Simulation summary

| Crystal | System | Theory | Remark | Isotropic ⁶⁹Ga hyperfine coupling [MHz] | Principal ⁶⁹Ga hyperfine value (smallest in size) [MHz] | Principal ⁶⁹Ga hyperfine value (middle in size) [MHz] | Principal ⁶⁹Ga hyperfine value (largest in size) [MHz] |
|---|---|---|---|---|---|---|---|
| Ga2O3 in the amorphous state | Ga atom (neighbours O at 1.86, 1.87, 1.88 and 1.98 Å; H at 1.97 Å; nearest metal Ga at 2.91 Å; 1.97 Å from the defect) at an O vacancy holding one H (charge 0; as H on metal; the missing O was bonded to 3 Ga; nearest metals Ga at 1.5 Å, Ga at 1.7 Å, Ga at 2.7 Å, Ga at 2.8 Å and Ga at 3.4 Å) | LAK on r2SCAN geometries | not checked against measurements; a learned potential made the glass; the isotropic part lacks core polarization; this form is never the stable one in HSE06 | 184 | 172 | 175 | 206 |
| amorphous Ga-Zn oxide (Ga:Zn = 5:1) | Ga atom (neighbours O at 1.84, 1.89, 1.92, 2.06 and 2.09 Å; nearest metal Ga at 2.88 Å; 2.98 Å from the defect) at an O vacancy (charge +1; the missing O was bonded to 4 Ga; nearest metals Ga at 1.8 Å, Ga at 2.0 Å, Ga at 2.2 Å, Ga at 2.4 Å and Ga at 3.0 Å) | LAK on r2SCAN geometries | not checked against measurements; a learned potential made the glass; the isotropic part lacks core polarization; this form is never the stable one in HSE06 | 120 | 116 | 116 | 128 |
| amorphous InGaZnO_x (In/Ga/Zn molar ratio 4/2/3) | Ga atom (neighbours O at 1.88 and 1.90 Å; H at 1.62 Å; nearest metal Zn at 3.07 Å; 1.62 Å from the defect) with the most spin in its sphere at an O vacancy with one H 2.8 Å away (charge 0; as H on metal; the missing O was bonded to 2 In and 1 Ga; the metals nearest to the vacant site are Ga at 1.8 Å, Ga at 2.3 Å, In at 2.4 Å, Zn at 2.5 Å and In at 2.9 Å) | LAK on r2SCAN geometries | not checked against measurements; a learned potential made the glass; it may ionize in a larger cell; the isotropic part lacks core polarization; this form is never the stable one in HSE06 | 2705 | 2618 | 2624 | 2874 |
| In-Ga-O in the amorphous phase (In:Ga at. ratio 1:2) | Ga atom (neighbours O at 1.80, 1.87 and 1.96 Å; nearest metal Ga at 2.86 Å; 4.01 Å from the defect) with the most spin in its sphere at an O vacancy holding one H (charge 0; as H on metal; the missing O was bonded to 2 In and 2 Ga; nearest metals Ga at 1.7 Å, Ga at 2.3 Å, In at 2.4 Å, In at 2.6 Å and Ga at 3.6 Å) | HSE06 on r2SCAN geometries | not checked against measurements; a learned potential made the glass; it may ionize in a larger cell; this method's Ga and In couplings were 30 to 70% too small in two measured radicals; the isotropic part lacks core polarization; this form is never the stable one in HSE06 | 3146 | 3081 | 3084 | 3272 |